Calculated properties

Pb<sub>2</sub>FeTaO<sub>6</sub> in I4/m, (100)-oriented surface, 8.4 Å film
functional: PBEsol+DMFT
remark: not the ground state
long-time d-shell moment in the paramagnet (maximum over sites): 4.715 μ_B
largest unscreened (instantaneous) d-shell local moment: 4.742 μ_B

Fe<sub>2</sub>Co<sub>3</sub>Ni<sub>4</sub> in C2/m
functional: PBEsol+DMFT
long-time d-shell moment in the paramagnet (maximum over sites): 2.298 μ_B
largest unscreened (instantaneous) d-shell local moment: 2.624 μ_B

RbMgMnCl<sub>6</sub> in C2, (100)-oriented surface, 6.5 Å film
functional: PBEsol+DMFT
long-time d-shell moment in the paramagnet (maximum over sites): 4.052 μ_B
largest unscreened (instantaneous) d-shell local moment: 4.139 μ_B

cubic BaNbO<sub>3</sub>, Zr incorporated on the Nb sublattice, 25% Zr
functional: PBEsol+DMFT
long-time d-shell moment in the paramagnet (maximum over sites): 0.275 μ_B
largest unscreened (instantaneous) d-shell local moment: 1.482 μ_B

Zr<sub>3</sub>Co<sub>8</sub>In in P3m1
functional: PBEsol+DMFT
long-time d-shell moment in the paramagnet (maximum over sites): 0.340 μ_B
largest unscreened (instantaneous) d-shell local moment: 1.489 μ_B

FeSi-type RuGe, Li incorporated on the Ru sublattice, 25% Li
functional: PBEsol+DMFT
long-time d-shell moment in the paramagnet (maximum over sites): 0.130 μ_B
largest unscreened (instantaneous) d-shell local moment: 1.460 μ_B

NaFeH<sub>3</sub> in P6<sub>3</sub>/mmc
functional: PBEsol+DMFT
long-time d-shell moment in the paramagnet (maximum over sites): 1.447 μ_B
largest unscreened (instantaneous) d-shell local moment: 2.010 μ_B

MnAu<sub>8</sub>Cu<sub>2</sub>, slab cut parallel to the (110) plane, about 8 Å thick (on the ordered crystal's own axes)
functional: PBEsol+DMFT
long-time d-shell moment in the paramagnet (maximum over sites): 3.946 μ_B
largest unscreened (instantaneous) d-shell local moment: 4.019 μ_B

ScNiP in Pnma, (001)-oriented surface, 3.5 Å film
functional: PBEsol+DMFT
long-time d-shell moment in the paramagnet (maximum over sites): 0.046 μ_B
largest unscreened (instantaneous) d-shell local moment: 0.980 μ_B
quasiparticle mass enhancement: 1.079

scheelite-type CaMoO<sub>4</sub>, Co incorporated on the Ca sublattice, 10% Co
functional: PBEsol+DMFT
long-time d-shell moment in the paramagnet (maximum over sites): 2.946 μ_B
largest unscreened (instantaneous) d-shell local moment: 2.961 μ_B

Co<sub>2</sub>PtCu<sub>5</sub> in Cmmm
functional: PBEsol+DMFT
long-time d-shell moment in the paramagnet (maximum over sites): 1.622 μ_B
largest unscreened (instantaneous) d-shell local moment: 1.834 μ_B

TaTe<sub>4</sub> in Cccm, Co incorporated on the Ta sublattice, 1 in 8
functional: PBEsol+DMFT
long-time d-shell moment in the paramagnet (maximum over sites): 2.412 μ_B
largest unscreened (instantaneous) d-shell local moment: 2.587 μ_B

Mn<sub>2</sub>CoAl in F-43m
functional: PBEsol+DMFT
long-time d-shell moment in the paramagnet (maximum over sites): 3.169 μ_B
largest unscreened (instantaneous) d-shell local moment: 3.422 μ_B

Fe<sub>3</sub>Al<sub>2</sub> in Fdd2
functional: PBEsol+DMFT
long-time d-shell moment in the paramagnet (maximum over sites): 1.314 μ_B
largest unscreened (instantaneous) d-shell local moment: 2.090 μ_B
quasiparticle mass enhancement: 2.923

FeBiO<sub>4</sub> in I4<sub>1</sub>md, neutral Bi on the Fe site, 36-atom cell
functional: PBEsol+DMFT
long-time d-shell moment in the paramagnet (maximum over sites): 4.549 μ_B
largest unscreened (instantaneous) d-shell local moment: 4.600 μ_B

FeTa<sub>2</sub>S<sub>6</sub> in C2/m
functional: PBEsol+DMFT
long-time d-shell moment in the paramagnet (maximum over sites): 2.106 μ_B
largest unscreened (instantaneous) d-shell local moment: 2.392 μ_B

MnGaGe in P4/nmm, Hg substituting for Ga, 1 in 8
functional: PBEsol+DMFT
long-time d-shell moment in the paramagnet (maximum over sites): 2.806 μ_B
largest unscreened (instantaneous) d-shell local moment: 3.156 μ_B

FePtCu<sub>2</sub> in P4mm, neutral Pt vacancy, 32-atom cell
functional: PBEsol+DMFT
long-time d-shell moment in the paramagnet (maximum over sites): 2.499 μ_B
largest unscreened (instantaneous) d-shell local moment: 2.734 μ_B

ZrCoCuSi2 in F222
functional: PBEsol+DMFT
long-time d-shell moment in the paramagnet (maximum over sites): 0.326 μ_B
largest unscreened (instantaneous) d-shell local moment: 1.362 μ_B
quasiparticle mass enhancement: 1.344

RuCoCu in P-3m1
functional: PBEsol+DMFT
long-time d-shell moment in the paramagnet (maximum over sites): 0.589 μ_B
largest unscreened (instantaneous) d-shell local moment: 1.608 μ_B
quasiparticle mass enhancement: 1.622

CrGaSe<sub>3</sub> in Cmc2<sub>1</sub>, 2D sheet, 2 layers
functional: PBEsol+DMFT
long-time d-shell moment in the paramagnet (maximum over sites): 3.247 μ_B
largest unscreened (instantaneous) d-shell local moment: 3.444 μ_B

CaPdNiP<sub>2</sub> in I-4m2, (100)-oriented surface, 6.0 Å film
functional: PBEsol+DMFT
long-time d-shell moment in the paramagnet (maximum over sites): 0.124 μ_B
largest unscreened (instantaneous) d-shell local moment: 0.978 μ_B
quasiparticle mass enhancement: 1.235

Fe3PtN in R-3m, P substituting for N, 1 in 7
functional: PBEsol+DMFT
long-time d-shell moment in the paramagnet (maximum over sites): 2.175 μ_B
largest unscreened (instantaneous) d-shell local moment: 2.581 μ_B

W<sub>4</sub>MnCr<sub>7</sub>Ge<sub>2</sub>Si<sub>2</sub> in Fmm2
functional: PBEsol+DMFT
long-time d-shell moment in the paramagnet (maximum over sites): 1.349 μ_B
largest unscreened (instantaneous) d-shell local moment: 2.326 μ_B
quasiparticle mass enhancement: 1.678

Ni2SnSb in P-6m2
functional: PBEsol+DMFT
long-time d-shell moment in the paramagnet (maximum over sites): 0.067 μ_B
largest unscreened (instantaneous) d-shell local moment: 0.965 μ_B

Fe4GaGe3 in R3
functional: PBEsol+DMFT
long-time d-shell moment in the paramagnet (maximum over sites): 0.757 μ_B
largest unscreened (instantaneous) d-shell local moment: 1.836 μ_B

MnAgZn in P4/nmm, neutral Mn on the Zn site, 24-atom cell
functional: PBEsol+DMFT
long-time d-shell moment in the paramagnet (maximum over sites): 3.232 μ_B
largest unscreened (instantaneous) d-shell local moment: 3.431 μ_B

FeB<sub>4</sub> in P6<sub>3</sub>/mmc
functional: PBEsol+DMFT
long-time d-shell moment in the paramagnet (maximum over sites): 0.353 μ_B
largest unscreened (instantaneous) d-shell local moment: 1.700 μ_B

Rh<sub>3</sub>CoAl<sub>4</sub> in P4/mmm, neutral Rh on the Al site (8-fold site), 32-atom cell
functional: PBEsol+DMFT
long-time d-shell moment in the paramagnet (maximum over sites): 0.349 μ_B
largest unscreened (instantaneous) d-shell local moment: 1.352 μ_B

VPt<sub>3</sub>Se<sub>6</sub>Te<sub>2</sub> in P-3m1
functional: PBEsol+DMFT
long-time d-shell moment in the paramagnet (maximum over sites): 1.979 μ_B
largest unscreened (instantaneous) d-shell local moment: 2.430 μ_B

MgMoF5 in C2/c, neutral F vacancy (site 1 of 3), 28-atom cell
functional: PBEsol+DMFT
remark: not the ground state
long-time d-shell moment in the paramagnet (maximum over sites): 2.874 μ_B
largest unscreened (instantaneous) d-shell local moment: 2.968 μ_B

Rh<sub>2</sub>CoAl<sub>3</sub> in P4/mmm
functional: PBEsol+DMFT
long-time d-shell moment in the paramagnet (maximum over sites): 0.256 μ_B
largest unscreened (instantaneous) d-shell local moment: 1.354 μ_B